{"compound": "a-InGaZnO4 (6.9 OH/nm²)", "system": "band of the C-C stretch of CH3 bonded to C (mixed with the rock of CH3 bonded to C; the higher in wavenumber of 2 such; one mode per cell) at the reacting site before the step O-AlMe(OiPr)* + H2O → O-Al(OH)(OiPr)* + CH4 (earlier: AlMe2(OiPr) monomer binds at O-H and loses Me as CH4), in-plane cell area of 1.2 nm²", "method": "DFT-PBEsol", "remark": "not checked against measurements; one small patch, and a learned potential made the glass", "infrared intensity (per cell, field normal to the surface) [km/mol]": 0.6}
{"compound": "amorphous Si3N4 with 4.3 NH2 and 4.3 NH per nm²", "system": "band of the rock of CH3 bonded to Si (the highest in wavenumber of 4 such; 3 modes per cell) at the reacting site after the step N-H* + SiMe3(NMe2) → N-SiMe3* + HNMe2, 1.2 nm² cell", "method": "DFT-PBEsol", "remark": "not checked against measurements; one small patch, and a learned potential made the glass; the product may have lower forms", "infrared intensity (per cell, field normal to the surface) [km/mol]": 94}
{"compound": "low-cristobalite SiO2(101) (single-silanol coverage: 4.9 nm⁻²)", "system": "band of the skeletal bend at Si bonded to two C, N and O (mixed with the Si-N stretch of N bonded to two C and Si; skeletal bend at N bonded to two C and Si; one mode per cell) at the reacting site after the step O-H* + SiMe3(NC4H8) → O-SiMe2(NC4H8)* + CH4, in-plane cell area of 1.6 nm²", "method": "DFT-PBEsol", "remark": "not checked against measurements; the product may have lower forms; less sure, as it couples to atoms that were held; rough, from few k-points", "infrared intensity (per cell, summed over both in-plane directions) [km/mol]": 78}
{"compound": "hydroxylated m-HfO2(-111) surface (OH coverage: 2.3 nm⁻² terminal, 2.3 nm⁻² bridging)", "system": "band of the antisymmetric Si-Cl stretch of Cl bonded to Hf and Si (one mode per cell) at the reacting site after the step O-H* + Si(nPr)Cl3 → O-Si(nPr)Cl2* + HCl, in-plane cell area of 1.3 nm²", "method": "r²SCAN+rVV10", "remark": "not checked against measurements; the product may have lower forms", "infrared intensity (per cell, field normal to the surface) [km/mol]": 3.6}